Calculated properties

PdTe (palladium telluride), slab model of the (11$\bar{2}$0) surface, ~10 Å thick
functional: GGA-PBEsol
WF: 4.75 eV

rock-salt ScN in Fm-3m, (001) surface, 13.5 Å film
functional: rev-vdW-DF2
WF: 3.88 eV

ordered PtGe$_{0.5}$Si$_{0.5}$ in P2$_{1}$/m, monoclinic, (010) face, 5.5 Å thick film
functional: GGA-PBE
WF: 4.75 eV

CuSe (copper selenide) in F$\bar{4}$3m, cubic, (110) face, 7.6 Å thick film
functional: PBE+D3
WF: 5.52 eV

intermetallic Cu$_{2}$Al$_{3}$ in P$\bar{3}$m1, trigonal, (0001) face, 10.0 Å thick film
functional: PW91
WF: 4.25 eV

hexagonal close-packed Ru, (10$\bar{1}$0) face, 9.3 Å thick film
functional: DFT-LDA
WF: 5.09 eV
experiment: work function 4.6 eV (single crystal, (10-10) face, recommended from several methods)

W$_{3}$Ge$_{2}$Si$_{4}$ in C2/m, monoclinic, (010) face, 6.9 Å thick film
functional: GGA-PBE
WF: 4.33 eV

BaSi in Cmcm, (001) surface, 16.4 Å film
functional: DFT-LDA
WF: 2.18 eV